monoclinic Rh3Pt6ZnCd2 [C2/m] was studied in HSEsol, where its volume equals 14.7 Å³ per atom.

CuAgSe4O10 [P-1] was studied in rVV10, where its volume equals 14.9 Å³ per atom.